Computed values

Formula & System & Theory & Remark & Thermochemical threshold at 0 K [eV] \\
\hline
the gas-phase ion-pair formation e⁻ + ZnMe(NMe2) → Zn(NMe2)⁺ + CH3⁻ + e⁻ & - & r2SCAN-D4//ωB97X-D3(BJ) & not checked against measurements & 10.30 \\
gas-phase dissociative ionization e⁻ + (SiMe2O)3 → C6H17O3Si3⁺ (SMILES [CH2][Si]1(C)O[Si](C)(C)O[Si](C)(C)O1) (rearranged) + H + 2 e⁻ & parent molecule: hexamethylcyclotrisiloxane & ωB97M-V//ωB97X-D3(BJ) & not checked against measurements & 10.38 \\
gas-phase ion-pair formation e⁻ + ZnEtI → ZnEt⁺ + I⁻ + e⁻ & - & B2GP-PLYP-D3(BJ)//ωB97X-D3(BJ) & not checked against measurements & 7.43 \\
dissociative attachment process e + PO$_{2}$H → H + PO$_{2}$⁻ in the gas phase & - & CCSD(T)//ωB97X-D3(BJ) & not checked against measurements & 0.05 \\
the gas-phase ion-pair formation e⁻ + InH(OEt) → In(OEt)⁺ + H⁻ + e⁻ & - & r2SCAN-D4//ωB97X-D3(BJ) & not checked against measurements & 8.48 \\
gas-phase reaction e + SBr → S⁺ + Br + 2e & - & PBE0-D3(BJ)//ωB97X-D3(BJ) & not checked against measurements & 13.04 \\
the gas-phase dissociative ionization e⁻ + IrO(OH) → Ir(OH) + O⁺ + 2 e⁻ & - & ωB97M-V//ωB97X-D3(BJ) & not checked against measurements; includes a large, rough spin-orbit shift & 19.35 \\
gas-phase dissociative ionization e⁻ + Ge(OH)(OiPr) → Ge(OH) + OiPr⁺ (rearranged) + 2 e⁻ & - & PBE0-D3(BJ)//ωB97X-D3(BJ) & not checked against measurements & 9.54 \\
the gas-phase dissociative ionization e⁻ + SnH(vinyl) → SnH + C2H3⁺ + 2 e⁻ & - & B2GP-PLYP-D3(BJ)//ωB97X-D3(BJ) & not checked against measurements & 11.34 \\
gas-phase dissociative electron attachment e⁻ + SeCl(OEt) → SeCl⁻ + OEt & - & B2GP-PLYP-D3(BJ)//ωB97X-D3(BJ) & not checked against measurements; a structure keeps a stray imaginary mode & -0.03 \\
the gas-phase ion-pair formation e⁻ + MePO3H2 → CH3PO2OH⁺ (rearranged) + H⁻ + e⁻ & parent molecule: methylphosphonic acid & PBE0-D3(BJ)//ωB97X-D3(BJ) & not checked against measurements & 11.98 \\
gas-phase dissociative electron attachment e⁻ + SnH(vinyl) → Sn(vinyl) + H⁻ & - & CCSD(T)//ωB97X-D3(BJ) & not checked against measurements & 1.90 \\
gas-phase dissociative electron attachment e⁻ + Si(vinyl)2 → Si(vinyl)⁻ + C2H3 & - & r2SCAN-D4//ωB97X-D3(BJ) & not checked against measurements & 2.04 \\
dissociative electron capture by gaseous WOI to give WI + O⁻ & - & B2GP-PLYP-D3(BJ)//ωB97X-D3(BJ) & not checked against measurements & 6.33 \\
gas-phase dissociative electron attachment e⁻ + WCp2H → WCp2⁻ + H & - & B2GP-PLYP-D3(BJ)//ωB97X-D3(BJ) & not checked against measurements & 2.49 \\
gas-phase dissociative ionization e⁻ + Hf(NEt2) → Hf⁺ + NEt2 + 2 e⁻ & - & PBE0-D3(BJ)//ωB97X-D3(BJ) & not checked against measurements; an atom's spin-orbit lowering may be too small & 10.42 \\
gas-phase dissociative electron attachment e⁻ + BCl2(OSiMe3) → BCl(OSiMe3) + Cl⁻ & - & ωB97M-V//ωB97X-D3(BJ) & not checked against measurements & 1.66 \\
gas-phase dissociative ionization e⁻ + RuMe(CO) → Ru(CO)⁺ + CH3 + 2 e⁻ & - & PBE0-D3(BJ)//ωB97X-D3(BJ) & not checked against measurements & 9.87 \\
gas-phase electron-impact dissociative ionization MgI + e⁻ → I⁺ + Mg + 2e⁻ & - & r2SCAN-D4//ωB97X-D3(BJ) & not checked against measurements & 12.61 \\
gas-phase dissociative electron attachment e⁻ + nBuNH2 → CH3CH2CH2CHNH2 + H⁻ & parent molecule: butylamine & B2GP-PLYP-D3(BJ)//ωB97X-D3(BJ) & not checked against measurements & 3.29 \\
dissociative attachment process e + SiF$_{2}$(NH$_{2}$) → F + SiF(NH$_{2}$)⁻ in the gas phase & - & PBE0-D3(BJ)//ωB97X-D3(BJ) & not checked against measurements & 4.72 \\
gas-phase dissociative ionization e⁻ + WCl5(SMe) → WCl4(SMe) + Cl⁺ + 2 e⁻ & - & PBE0-D3(BJ)//ωB97X-D3(BJ) & not checked against measurements & 14.87 \\
dissociative electron capture by gaseous SiCl(OSiH$_{3}$) to give Si(OSiH$_{3}$) + Cl⁻ & - & ωB97M-V//ωB97X-D3(BJ) & not checked against measurements & 1.18 \\
F-atom loss on electron ionization of gaseous TaHF (products: TaH⁺ + F + 2 e⁻) & - & B2GP-PLYP-D3(BJ)//ωB97X-D3(BJ) & not checked against measurements; a ground state's spin is unsure & 13.56 \\